When TiRu2NiSi2 [#99] is calculated with DFT-LDA, the electronic density of states near the Fermi level (within about 0.4 eV) is 0.667 states/eV per atom.
We ran PET-OMat-S (machine-learned potential) on the Fe_Ir defect (5-fold site) in Ir5Ge7 [#107] (on 1 of 15 sublattice sites) and found that its substitutional energy is 0.44 eV.
When the V_Cs[0] defect (next to 2 Br, 3 Cl and 1 H) in Cs4HCl2Br [#10] (cell size N_atoms = 32) is calculated with r2SCAN meta-GGA, the total spin magnetic moment of the cell is 1 Bohr magnetons and the highest spin magnetic moment among all atomic sites is 0.357 Bohr magnetons.
We ran r2SCAN meta-GGA on a vanadium dopant on a Nb site in Ta5Nb2MoC8 [#12] (on 1 of 4 sublattice sites) and found that its substitutional energy is 0.42 eV.
We ran DFT-LDA on skutterudite BaFe4Sb12 and found that its electronic density of states near the Fermi level (within about 0.4 eV) is 0.807 states/eV per atom, its spin polarization near E_F is -31.97 % and its highest spin magnetic moment among all atomic sites is 0.433 Bohr magnetons.
When Ag7Cu2 [C2/m] is calculated with DFT (PBEsol), the electronic density of states near the Fermi level (within about 0.4 eV) is 0.291 states/eV per atom.
We ran HSE12s on the Pt8Sn(001) surface [#139] (5.9 Å slab) and found that its workfunction is 5.50 eV.
When the (110) surface of Sr3In4Ge2 [C2/m] (17.2 Å film) is calculated with r2SCAN meta-GGA, the electronic density of states near the Fermi level (within about 0.2 eV) is 0.168 states/eV per atom.
When LaAu2GaSn [#129] is calculated with DFT (PBEsol), the electronic density of states near the Fermi level (within about 0.2 eV) is 0.372 states/eV per atom.
We ran r2SCAN meta-GGA on Mn2HfWO8 [#65] (remark: not the ground state; doubtful) and found that its effective mass of electrons is 1.56 m_0.
We ran HISS on the RuNi5(010) surface [#59] (15.0 Å slab) and found that its electronic density of states near the Fermi level (within about 0.2 eV) is 0.255 states/eV per atom, its spin polarization near E_F is -32.84 % and its highest spin magnetic moment among all atomic sites is 1.974 Bohr magnetons.
We ran WC on the Ag5Sn(100) surface [#65] (8.4 Å slab) and found that its specific surface energy is 1.08 J/m2.
When Hg substituting for In in NbMn4In [F-43m] (1 in 4) is calculated with r2SCAN meta-GGA, the electronic density of states near the Fermi level (within about 0.4 eV) is 0.698 states/eV per atom, the spin polarization near E_F is -8.53 %, the total spin magnetic moment of the cell is 45.03 Bohr magnetons and the highest spin magnetic moment among all atomic sites is 3.636 Bohr magnetons.
When Zn4S3Te [#121] is calculated with DFT (PBEsol), the effective mass of electrons is 0.15 m_0.
We ran r2SCAN meta-GGA on the Cu_Pd defect in δ-Pd2Al3 (on 1 of 18 sublattice sites) and found that its lattice parameter a is 4.216 Å, its c-axis length is 5.146 Å, its average distance from the dopant site to its 11 nearest neighbors is 2.665 Å and its relative change in volume per atom is -0.371 %.
We ran DFT (PBEsol) on a neutral P-on-Ru antisite in PrRu4P12 [Im-3] (34-atom cell) and found that its electronic density of states near the Fermi level (within about 0.4 eV) is 0.408 states/eV per atom, its spin polarization near E_F is 77.58 %, its total spin magnetic moment of the cell is 4.839 Bohr magnetons and its highest spin magnetic moment among all atomic sites is 2.050 Bohr magnetons.
We ran MACE-MPA-0 (machine-learned potential) on the AgBO2(001) surface [#15] (5.7 Å slab) and found that its specific surface energy is 0.49 J/m2.
When a sheet of WMo2ReSe8 [Pm] (2 layers) is calculated with r2SCAN+D3(BJ)-ATM, the energy of cleavage is 0.34 J/m2.
We ran r2SCAN meta-GGA on CaPdBi [F-43m] and found that its calculated band-gap energy is 0.00 eV.
When Sc2GeO5 [#15] is calculated with HSE06 hybrid DFT, the calculated band-gap energy is 6.20 eV.
When the Ir_Mg defect in chalcopyrite MgSiP2 [#122] (on 1 of 10 sublattice sites) is calculated with AK13, the total spin magnetic moment of the cell is 0.999 Bohr magnetons and the highest spin magnetic moment among all atomic sites is 0.456 Bohr magnetons.
We ran DFT (PBEsol) on the (010) surface of Ba6NO3F2 [C2/m] (17.6 Å film) and found that its electronic density of states near the Fermi level (within about 0.2 eV) is 0.262 states/eV per atom.
When the Se_Te[0] defect (site 1 of 2) in La8Bi3Te4Se [#166] (32-atom simulation cell, with respect to the elemental phases) is calculated with r2SCAN meta-GGA, the defect formation energy is -0.38 eV.
We ran r2SCAN meta-GGA on Ca4LaSe5 [#139] and found that its V/N is 26.7 Å³ per atom.
When Ca2HfIr3 [#194] is calculated with HSE06 hybrid DFT (remark: doubtful: it includes the strain energy of another functional's geometry), the ΔE_f is -0.63 eV per atom.
We ran HSE06+D3(BJ) on the Ni_i[0] defect in RhNi3Se8 [#164] (cell size N_atoms = 36) and found that its electronic density of states near the Fermi level (within about 0.4 eV) is 0.260 states/eV per atom.
When the Al2BP2As(100) surface [#119] (3.6 Å slab) is calculated with HSE06 hybrid DFT, the calculated min. direct gap is 2.462 eV.
We ran DFT (PBEsol) on the (110) surface of Zr4Al [I4/m] (19.8 Å film) and found that its specific surface energy is 2.10 J/m2.
When the (10-10) surface of La3Pt2NiSn3 [P-62m] (19.7 Å film) is calculated with BEEF-vdW, the electronic density of states near the Fermi level (within about 0.2 eV) is 0.465 states/eV per atom.
We ran HSE06 hybrid DFT on the Al_Ga defect in Rh7Ga [#225] (on 1 of 4 sublattice sites) and found that its substitutional energy is -0.85 eV.
We ran DFT-LDA on the (11-20) surface of InAuCuBi [P3m1] (6.5 Å film) and found that its calculated band-gap energy is 0.00 eV.
We ran TASK on the P_O defect (6-fold site) in hexagonal Y2O3 [#164] (on 1 of 18 sublattice sites) and found that its total spin magnetic moment of the cell is 1 Bohr magnetons.